DFT results

r2SCAN+rVV10 run on Hf2Si2O5N2 in the amorphous state, reaction Hf-O + HBr → Hf-Br + H-O of one molecule with one Hf-O bond, at one 2.01 Å bond picked for a low transition state, with the attacked Hf bonded to 5 O and 1 N, and the leaving O to 1 Si and 2 Hf at angles of 94° and 162° to the bond, before the molecule comes (remark: a learned potential made the glass) finished: partial charge of the attacked hafnium from Bader analysis = 2.63 e, leaving O Bader charge = -1.46 e
r2SCAN+rVV10 run on HfAl2O5 in the amorphous state, reaction Hf-O + NH3 → Hf-NH2 + H-O of one molecule with one Hf-O bond, at one 2.07 Å bond picked as typical, with the attacked Hf bonded to 7 O, and the leaving O to 1 Al and 2 Hf at angles of 109° and 114° to the bond, before the molecule comes (remark: a learned potential made the glass) finished: partial charge of the attacked hafnium from Bader analysis = 2.65 e, leaving O Bader charge = -1.41 e
r2SCAN+rVV10 run on amorphous HfO2, reaction Hf-O + H2S → Hf-SH + H-O of one molecule with one Hf-O bond, at one 2.48 Å bond picked as typical, with the attacked Hf bonded to 7 O, and the leaving O to 3 Hf at angles of 96° and 138° to the bond, before the molecule comes (remark: a learned potential made the glass) finished: partial charge of the attacked hafnium from Bader analysis = 2.63 e, leaving O Bader charge = -1.32 e
r2SCAN+rVV10 run on HfSiO4 in the amorphous state, reaction Hf-O + HBr → Hf-Br + H-O of one molecule with one Hf-O bond, at one 1.95 Å bond picked for a low product, with the attacked Hf bonded to 6 O, and the leaving O to 2 Hf at an angle of 107° to the bond, in the product (remark: a learned potential made the glass; other bonds change too; the molecule splits at another bond first; the attacked bond doesn't fully break) finished: partial charge of the attacked hafnium from Bader analysis = 2.58 e, leaving O Bader charge = -1.32 e, Bader charge q of the Br from the incoming molecule = -0.62 e, QTAIM charge of the transferred H atom = 0.67 e